DFT results

When Na$_3$MnSb$_2$Se$_6$ (space group No. 12) is calculated with r2SCAN, the barycentre of the filled part of the Se 4p band referenced to the Fermi energy is -2.48 eV.
We ran r2SCAN on FeNi$_4$Pt$_4$ (space group No. 139) and found that its logarithmic volume derivative of the magnetic moment is 0.67 and its hydrostatic bulk modulus is 226 GPa.
We ran r2SCAN+rVV10 on Ag4SCl2 (space group P21/m) and found that its calculated lowest direct bandgap is 1.39 eV.
When KZnInP2 (space group C2/m) is calculated with r2SCAN+rVV10, the splitting of the top two valence bands is 0.11 eV.